{"formula": "interstitial H in non-crystalline In-W oxide of metal ratio In:W = 5:1", "case": "sample #6, 165 atoms", "xc": "HSE06 (relaxed in HSE06) + transition-state theory with r2SCAN prefactors", "remark": "a learned potential made the glass; the activation energy is too high, to judge by measurements on In-Ga-Zn oxides", "log₁₀(D / cm² s⁻¹) at 200 °C for EF = E_CBM, including trapping at q = -1": -15.4, "log₁₀(D / cm² s⁻¹) at 400 °C for EF = E_CBM, including trapping at q = -1": -10.8}
{"formula": "single F adatom on 2% biaxially tensile-strained freestanding monolayer 2H-WSe₂", "xc": "HSE06", "remark": "not checked against measurements", "E_f(q = 0), F₂ gas reference [eV]": -0.43}
{"formula": "decomposition of HCOOH* to COOH* + H* over Rh(111) in the presence of coadsorbed cyclopentadienyl (Cp) at 1.9 nm⁻²", "case": "slab cell with a surface area of 1.57 nm²", "xc": "harmonic transition-state theory on optB88-vdW//rev-vdW-DF2", "remark": "the same calculation in rev-vdW-DF2 missed its lab check on clean surfaces' barriers; an adsorbed state may be short-lived", "log10 of the rate constant of the forward reaction in s⁻¹ at 200 °C": 8.2, "log10 of the rate constant of the forward reaction in s⁻¹ at 300 °C": 9.0, "log10 of the rate constant of the forward reaction in s⁻¹ at 400 °C": 9.5}
{"formula": "Cl/Ge(001)-(2×1) (fully covered apart from the reacting sites)", "case": "band of the antisymmetric Si-H stretch of SiH3 bonded to Ge (2 modes per cell) at the reacting site after the step SiH4(g) → SiH3* + H* (at the two atoms of one dimer (bare Ge and bare Ge)), 2.6 nm² per periodic cell", "xc": "PBEsol", "remark": "the product may have lower forms", "average length of the stretching bonds [Å]": 1.493}
{"formula": "HfB₂", "sg": "P6/mmm, #191", "case": "Cl interstitial, p(HCl) = p(H₂) = 1 bar, assuming no compound formation", "xc": "r2SCAN+rVV10 on rescaled r2SCAN geometries", "remark": "not checked against measurements", "log₁₀ solubility of Cl (Cl/host atomic ratio) at 100 °C": -183.9, "log₁₀ solubility of Cl (Cl/host atomic ratio) at 400 °C": -104.4, "log₁₀ solubility of Cl (Cl/host atomic ratio) at 800 °C": -67.5}
{"formula": "B1 PbS", "case": "Mo incorporated on the Pb sublattice", "xc": "r2SCAN+rVV10", "nearest-neighbor Mo-S distance (charge state +1) [Å]": 2.55, "off-center distance of the Mo dopant, charge state +1 [Å]": 0.02}
{"formula": "thermal ALD of Ti₅Si₃ with an Ti[CH₃CH(CH₃)O]4 half-cycle followed by a SiH₃Cl half-cycle on Si/Ti-terminated Ti₅Si₃(0001)", "case": "doses: 10 Pa for 2 s then 100 Pa for 10 s, with 5 s purges", "xc": "a mean-field microkinetic model on RPBE//rev-vdW-DF2 (worse than guessing on published processes)", "remark": "this model missed its lab check; the model has no sink for the precursor's carbon, so any that stays limits growth; no growth of Ti5Si3; that may be false, as this functional puts deposition too far uphill", "net Si gain per ALD cycle at a substrate temperature of 100 °C [atoms/nm²]": 0.00, "net Ti gain per ALD cycle at a substrate temperature of 100 °C [atoms/nm²]": 0.00, "net Si gain per ALD cycle at a substrate temperature of 200 °C [atoms/nm²]": 0.00, "net Ti gain per ALD cycle at a substrate temperature of 200 °C [atoms/nm²]": 0.00, "net Si gain per ALD cycle at a substrate temperature of 300 °C [atoms/nm²]": 0.00, "net Ti gain per ALD cycle at a substrate temperature of 300 °C [atoms/nm²]": 0.00}
{"formula": "hafnon (HfSiO₄)", "case": "La incorporated on the Hf sublattice adjacent to an O vacancy, charge +2, spin 1/2, about C1 symmetry, nucleus: O with 1 Si at 1.65 Å and 2 Hf at 2.16 to 2.28 Å, 2.28 Å from the atom with the most spin", "xc": "DD-PBE0 on HSE06 geometries", "remark": "the defect's images may have set the spin's place", "isotropic ¹⁷O HFCC [MHz]": -50.7, "¹⁷O dipolar hyperfine coupling T (A∥ = a_iso + 2T) [MHz]": -50.4, "CQ(¹⁷O) [MHz]": 3.73, "∫(ρ↑ − ρ↓) dV over the atom's Voronoi cell [electrons]": 0.298}
{"formula": "Pd at the Σ19 (331) symmetric tilt boundary about the [11̄0] axis in fcc Cu", "case": "in the boundary plane on an Cu site, 1 solute per 1.11 nm²", "xc": "r2SCAN", "remark": "this method missed its lab check", "segregation energy relative to a substitutional site in bulk Cu (negative = favorable segregation) [eV]": -0.15}
{"formula": "amorphous In-Ga-Zn oxide (In:Ga:Zn = 10:1:1)", "case": "Ga atom (bonded to 5 O; 3.27 Å from the defect) at an O vacancy with one H 2.6 Å away (charge -1; as H on metal; the missing O was bonded to 3 In; the metals nearest to the vacant site are In at 1.9 Å, In at 2.2 Å, In at 2.3 Å, In at 2.9 Å and Zn at 3.2 Å)", "xc": "r2SCAN", "remark": "not checked against measurements; a learned potential made the glass; it may ionize in a larger cell; metals trap two of the electrons, and in HSE06 such forms are almost never as stable as charge +1; without the cell's charged background, about 0.2 eV higher per unit of positive charge; with the core hole its sign may differ", "ΔEB(Ga 1s, initial state) with respect to the pristine-film Ga average [eV]": -0.06, "Ga 1s BE shift (initial state only, same atom, defective minus pristine) [eV]": -0.06}
{"formula": "amorphous oxide of In and Zn in the atomic ratio 1:5", "case": "Zn atom (bonded to 3 O; to 4 O without the defect; 2.08 Å from the defect) at an O vacancy (charge 0; the missing O was bonded to 1 In and 3 Zn; nearest metals Zn at 1.7 Å, In at 1.8 Å, Zn at 2.1 Å, Zn at 2.2 Å and Zn at 3.2 Å)", "xc": "HSE06 on r2SCAN geometries", "remark": "such values missed their lab check; a learned potential made the glass; includes a lasting rearrangement of the glass; the sign means little, as η is near 1", "zinc-67 quadrupolar coupling C_Q [MHz]": 21.3}
{"formula": "surface step NbBr₅* + H* → NbBr₄* + HBr* on the Si-terminated NbSi₂(101̄2) surface carrying 9.8 preadsorbed H per nm²", "case": "slab cell with a surface area of 1.53 nm²", "xc": "r2SCAN+rVV10//rev-vdW-DF2", "remark": "the same calculation in rev-vdW-DF2 missed its lab check on clean surfaces' barriers; the surface itself rearranges; the layer rearranges into a higher form than its reference, and a lower one may exist; it may split as it lands; the barrier may be too high, as the path starts above the reactants' lowest state; the saddle has no imaginary mode on a rigid slab", "ΔE‡ from the separately adsorbed reactants [eV]": 1.82}